Computed values

* Mo (space group Im-3m, No. 229), ordered alloy formed by replacing 1 out of every 16 Mo atoms with Zn, neutral Mo15Zn cell of symmetry Pm-3m: DFT-PBEsol mean lattice constant a (of the host's cell) 3.124 Å
* GaN (space group P63mc, No. 186), ordered alloy formed by replacing 1 out of every 8 Ga atoms with B, wurtzite structure, neutral Ga7BN8 cell of symmetry P3m1: DFT-PBEsol mean lattice constant a (of the host's cell) 3.111 Å, mean lattice constant c (of the host's cell) 5.054 Å
* Cu (space group Fm-3m, No. 225), ordered alloy formed by replacing 1 out of every 16 Cu atoms with Ge, neutral Cu15Ge cell of symmetry Im-3m: DFT-PBEsol mean lattice constant a (of the host's cell) 3.585 Å
* Ru (space group P63/mmc, No. 194), ordered alloy formed by replacing 1 out of every 16 Ru atoms with Os, neutral Ru15Os cell of symmetry P-6m2: RPBE mean lattice constant a (of the host's cell) 2.736 Å, mean lattice constant c (of the host's cell) 4.317 Å
* AlN (space group P63mc, No. 186), ordered alloy formed by replacing 1 out of every 2 Al atoms with B, wurtzite structure, neutral AlBN2 cell of symmetry Cm, B fills whole (0001) planes: RPBE (remark: B has broken a bond, so the cell is no longer wurtzite) mean lattice constant a (of the host's cell) 2.735 Å, mean lattice constant b (of the host's cell) 3.186 Å, mean lattice constant c (of the host's cell) 4.870 Å, mean cell angle α (of the host's cell) 102.37 degrees, mean cell angle γ (of the host's cell) 115.41 degrees
* InP (space group F-43m, No. 216), ordered alloy formed by replacing 1 out of every 8 P atoms with Te, neutral In8P7Te cell of symmetry F-43m: DFT-PBEsol mean lattice constant a (of the host's cell) 5.987 Å